{"formula": "MgCoRuSi", "sg": "F-43m", "xc": "DFT-r2SCAN", "ΔEf [eV atom⁻¹]": -0.30}
{"formula": "Ti6CCl12", "sg": "P1", "xc": "r2SCAN+U", "ΔEf [eV atom⁻¹]": -1.68}
{"formula": "FeNi4Zn3", "sg": "P4/mmm", "xc": "DFT-r2SCAN", "ΔEf [eV atom⁻¹]": -0.20}
{"formula": "Y2CrC2", "sg": "C2/m", "xc": "DFT-r2SCAN", "ΔEf [eV atom⁻¹]": -0.34}
{"formula": "CuGe12Si16P3", "sg": "P1", "xc": "DFT-r2SCAN", "ΔEf [eV atom⁻¹]": 0.02}
{"formula": "Tl2GeCl4F2", "sg": "C2/m", "xc": "r2SCAN+rVV10", "ΔEf [eV atom⁻¹]": -1.59}
{"formula": "Ca5Mg2Zn2Ga", "sg": "P4/mbm", "xc": "DFT-r2SCAN", "ΔEf [eV atom⁻¹]": -0.16}
{"formula": "NaTi2Cl6", "sg": "C2/m", "xc": "r2SCAN+U", "ΔEf [eV atom⁻¹]": -1.94}
{"formula": "La6PdIn3", "sg": "P2_1/m", "xc": "DFT-r2SCAN", "ΔEf [eV atom⁻¹]": -0.54}
{"formula": "Ir2CoSi", "sg": "Cmcm", "xc": "DFT-r2SCAN", "ΔEf [eV atom⁻¹]": -0.32}
{"formula": "Y2Ni4PtAs3", "sg": "P-4m2", "xc": "DFT-r2SCAN", "ΔEf [eV atom⁻¹]": -0.80}
{"formula": "YSc3Pt4", "sg": "P4/mmm", "xc": "DFT-r2SCAN", "ΔEf [eV atom⁻¹]": -1.27}